{"compound": "CuAu-type InGaAs2", "system": "defect pair of the As vacancy and Be substituting for Ga (V_As–Be_Ga), In and Ga in alternate (001) planes (the real alloy is mostly random), charge 0, Cs symmetry, local vibrational mode: the highest of 3, mainly a stretch of As-Be", "method": "r²SCAN", "wave number within the harmonic approximation [cm-1]": 535, "harmonic wavenumber for a supercell of 64 lattice sites with single-k-point sampling [cm-1]": 541}